DFT results

the reaction Ir(cod)(Cp)* → Ir(Cp)* + cod* on Ir(111) precovered with 7.4 O per nm², 1.61 nm² cell, cod: 1,5-cyclooctadiene / RPBE//rev-vdW-DF2 (remark: any barrier to entering the layer is left out; DFT didn't follow the whole path) / energy of the transition state relative to the gas-phase reactant 1.51 eV
surface reaction CH3CH2I* → CH3CHI* + H* over Mo(110) in the presence of 2.3 adsorbed acac groups per nm², 1.75 nm² cell, acac: acetylacetonate / r2SCAN+rVV10//rev-vdW-DF2 (remark: the same calculation in rev-vdW-DF2 missed its lab check on clean surfaces' barriers; the layer has a lower arrangement that the search missed; any barrier to entering the layer is left out) / energy of the transition state relative to the gas-phase reactant -0.12 eV